{"compound": "SiH₂F on the Ni/Si-terminated NiSi(010) surface (b < a < c setting)", "method": "rev-vdW-DF2", "remark": "this method missed its lab check; a bond is so stretched that an adsorbate may be little more than its pieces; some starts fell apart, so it may be short-lived", "ΔE_form with HF, SiH₄ and H₂ gases as the energy reference [eV]": -2.16}
{"compound": "oxygen vacancy near the a-HfO₂/a-Al₂O₃ interface", "system": "d = 4.1 Å from interface 1 into a-Al₂O₃, local coordination 3 × Al, E_F = E_V (a-HfO₂), μ ref. O₂ molecule", "method": "r²SCAN", "remark": "one site in one model; a nearby site is lower; a lower state of another sort isn't counted; a lower structure may be missing; not checked against measurements", "ΔH_f (q = +2) [eV]": 0.61}